Computed values

* CsSbTe2 (space group R3m): rMS-RPBEl cell volume per atom 41.2 A^3/atom
* Fe₂Mn₂Sc₄Si₃Ge (space group Pm), (2+2) SL: HSE06 (remark: doubtful: it includes the strain energy of another functional's geometry) formation enthalpy -0.62 eV/atom
* CuYMgAsP (space group P3m1), (2+2) SL: PET-OMAD-S (machine-learned potential) bulk modulus 77 GPa
* Ti2Co4CuRh (space group P4/mmm), 2 + 2 superlattice: TM DOS within ~0.4 eV of EF 0.875 states/eV per atom, DOS spin polarization near EF -42.04 %, maximum site-projected spin moment 1.113 μ_B
* AlInCu₂S₂TeSe (space group P1), (3+3) SL: PBEsol effective mass of electrons 0.10 m_e
* titanium niobium carbide TiNbC (space group P3m1), (3+3) SL: r2SCAN DOS within ~0.4 eV of EF 0.688 states/eV per atom
* RhPtAg intermetallic (space group P2/m), (1+1) SL: rMS-RPBEl DOS within ~0.4 eV of EF 1.178 states/eV per atom
* cesium potassium barium antimonide CsKBa₂Sb₂ (space group P-3m1), (1+1) SL: HSE06 bulk modulus 22 GPa